Simulation summary

At the PBE level, a sheet of Ta2Te3Se shows a density of electronic states g(E) within roughly 0.2 eV on either side of the Fermi level of 0.681 states/eV per atom. According to optB88-vdW, Zr₂FeAu₃ [R-3m] (remark: doubtful) has a density of electronic states g(E) within roughly 0.2 eV on either side of the Fermi level of 1.117 states/eV per atom. At the PBE level, Zr₄Sn₂CN [P-3m1] shows a density of electronic states g(E) within roughly 0.2 eV on either side of the Fermi level of 0.406 states/eV per atom. According to LDA (VWN), TiVC₂ [R-3m] has a density of electronic states g(E) within roughly 0.2 eV on either side of the Fermi level of 0.422 states/eV per atom and a mean magnitude of the group velocity on the Fermi surface of 4.028 10⁵ m/s. According to r2SCAN, Ba2Sn2O5Te [I422] (at 2 GPa) has a density of electronic states g(E) within roughly 0.2 eV on either side of the Fermi level of 0.133 states/eV per atom. According to LDA (VWN), MgCoO₂ [R-3m] has a density of electronic states g(E) within roughly 0.2 eV on either side of the Fermi level of 0.675 states/eV per atom, a mean magnitude of the group velocity on the Fermi surface of 1.321 10⁵ m/s, a spin polarization P close to the Fermi level of -100 % and a maximum spin magnetic moment on a single atom of 2.552 μ_B. According to r2SCAN, ordered Zr₀.₂Ti₀.₈N [Immm] (-1% biaxial strain parallel to (001)) has a density of electronic states g(E) within roughly 0.2 eV on either side of the Fermi level of 0.408 states/eV per atom, an elastic strain energy of 3.914 meV per atom and a mean in-plane stress σ∥ (positive = tensile) of -5.862 GPa. According to PBE, IrO2 [P42/mnm] (+2% uniaxial strain along [001]) has a density of electronic states g(E) within roughly 0.2 eV on either side of the Fermi level of 0.522 states/eV per atom and a uniaxial stress (+ tensile, − compressive) of 9.775 GPa. According to PBEsol, a freestanding sheet of MoReS₄ (εxx = +1%, other strain components zero, x ∥ shortest lattice vector) has a density of electronic states g(E) within roughly 0.2 eV on either side of the Fermi level of 0.525 states/eV per atom, an elastic strain energy of 0.985 meV per atom and a σ2D (uniaxial, tensile positive) of 1.004 N/m. At the PW91 level, Ni6Si2Ge [P-6] shows a density of electronic states g(E) within roughly 0.2 eV on either side of the Fermi level of 0.306 states/eV per atom. According to PW91, hexagonal nickel monotelluride (-0.5% biaxial strain parallel to (0001)) has a density of electronic states g(E) within roughly 0.2 eV on either side of the Fermi level of 0.627 states/eV per atom, an elastic strain energy of 0.549 meV per atom and a mean in-plane stress σ∥ (positive = tensile) of -0.895 GPa. At the PW91 level, WCu [P4/nmm] (+1.6% biaxial strain parallel to (100)) shows a density of electronic states g(E) within roughly 0.2 eV on either side of the Fermi level of 0.575 states/eV per atom and a mean magnitude of the group velocity on the Fermi surface of 3.788 10⁵ m/s. According to LDA, TiPtTe₄ [P2/m] has a density of electronic states g(E) within roughly 0.2 eV on either side of the Fermi level of 0.628 states/eV per atom and a maximum spin magnetic moment on a single atom of 0.000 μ_B. At the optB88-vdW level, Li₂PbNAs [P4/mmm] (-1% biaxial strain parallel to (001)) shows a density of electronic states g(E) within roughly 0.2 eV on either side of the Fermi level of 0.629 states/eV per atom, an elastic strain energy of 1.565 meV per atom and a mean in-plane stress σ∥ (positive = tensile) of -1.454 GPa. According to MS2, ordered Sn₀.₅Ge₀.₅ [P6₃/mmc] has a density of electronic states g(E) within roughly 0.2 eV on either side of the Fermi level of 0.531 states/eV per atom. According to LDA, In₃NSb₂ [Immm] (at 1.5 gigapascals) has a density of electronic states g(E) within roughly 0.2 eV on either side of the Fermi level of 0.318 states/eV per atom. According to r2SCAN, Ba₂TiNbO₆ [P4/mmm] (biaxially strained by +2% in the (001) plane, cell otherwise fixed) has a density of electronic states g(E) within roughly 0.2 eV on either side of the Fermi level of 0.233 states/eV per atom. At the PBEsol level, CoP4 [Immm] (at 3 GPa) shows a density of electronic states g(E) within roughly 0.2 eV on either side of the Fermi level of 0.487 states/eV per atom. According to LDA, HfZrTi₂Si₄ [Pmmm] (at 6 gigapascals) has a density of electronic states g(E) within roughly 0.2 eV on either side of the Fermi level of 0.500 states/eV per atom. At the PBE level, PdTe [R-3m] shows a density of electronic states g(E) within roughly 0.2 eV on either side of the Fermi level of 0.527 states/eV per atom and a mean magnitude of the group velocity on the Fermi surface of 7.391 10⁵ m/s. At the r2SCAN+rVV10 level, θ-tantalum(III) nitride [P-6m2] shows a density of electronic states g(E) within roughly 0.2 eV on either side of the Fermi level of 0.029 states/eV per atom. At the PBE+D3(BJ) level, Cu₂Al₃ [Immm] (+1.6% [100] uniaxial strain, lateral dimensions fixed) shows a density of electronic states g(E) within roughly 0.2 eV on either side of the Fermi level of 0.351 states/eV per atom. According to TPSS, Ag2CoIn3Sn2 [Pm] has a density of electronic states g(E) within roughly 0.2 eV on either side of the Fermi level of 0.546 states/eV per atom. At the PBE+D3(BJ) level, TaNbS₂Se₂ [P-6m2] shows a density of electronic states g(E) within roughly 0.2 eV on either side of the Fermi level of 0.856 states/eV per atom.